Computed values

SevenNet-0 (machine-learned potential) predicts that Ti₃Mo₂Si₂C₇ [No. 160] has a C44 of 16.94 GPa, a Poisson's ratio (Voigt–Reuss–Hill average) of 0.423, a longitudinal wave velocity of the polycrystalline aggregate of 7.067 km/s, a transverse wave speed c_T in a polycrystalline solid of 2.584 km/s and a Debye temperature (elastic) of 378.7 K.
HSE06 hybrid DFT predicts that CdZn3S3Se [R3m] (+4.5% shear strain between [0001] and [11-20]) has a calculated E_g^dir of 2.300 eV, an E_strain of 3.250 meV atom⁻¹ and a tangential stress of 1.046 GPa.